We ran r2SCAN meta-GGA on Y₂O₂Te (No. 139) and found that its heat of formation is -3.25 eV/atom.

When Cu₅Cr₂O₁₀ (No. 2) is calculated with r2SCAN+U, the heat of formation is -1.16 eV/atom.

When SiAs₄Se₈ (No. 81) is calculated with r2SCAN+rVV10, the heat of formation is -0.18 eV/atom.

When half-Heusler LiMgP is calculated with r2SCAN meta-GGA, the heat of formation is -0.53 eV/atom.